First-principles data

Calculations on a shorted capacitor of polar (Pca21) Hf0.5Zr0.5O2 (111) between Ru(0001) electrodes (6 cation planes thick, ordered alloy, hcp Ru strained to fit the film, abrupt single-domain model, polarization counted from cubic fluorite, with Nb in place of the metal of the electrode's first plane at its top interface, at the bottom electrode) with RPBE on r2SCAN+rVV10 geometries (remark: the same calculation in r2SCAN+rVV10 missed its lab check; includes any change in the interface's bonding) yield a change in the electron barrier on polarization switching (pointing away from the electrode minus toward it) of -0.22 eV.